DFT results

## Sr2LaFeRu2O9 [P-3m1]
HSE06 results
enthalpy of formation: -2.13 eV atom⁻¹